Calculated properties

We ran WC on hcp titanium (+1.6% (0001) biaxial strain) and found that its computed electronic band gap is 0.00 eV. Measurements on unstrained Ti (P63/mmc) find a band gap of 0 eV (a metal, no gap).